Simulation summary

formula & case & method & remark & perpendicular kinetic energy E$_⊥$ of HCl at 314.8 fs [eV] & perpendicular kinetic energy E$_⊥$ of HCl at 383.8 fs [eV] \\
\hline
(0001) surface of α-quartz SiO$_2$ bearing 9.7 geminal silanols per nm², with 4.2 HCl per nm² added & recoil ejection of HCl from the surface, kick along the outward normal to the group HCl as a whole, which has no covalent bonds to the surface and whose H lies 0.93 Å below the highest atom, 1.44 nm² cell at 0 K, one trajectory after a recoil of 0.381 eV & r2SCAN molecular dynamics & may be off, as the trajectory didn't conserve energy well & 0.12 & 0.08 \\